First-principles data

When Sr2Mg5Ga3 [Amm2] is calculated with optB86b-vdW (remark: doubtful: it includes the strain energy of another functional's geometry), the enthalpy of mixing ΔH_mix from the I4/mmm end members SrGa4 and SrMg4 is -103.4 meV per atom.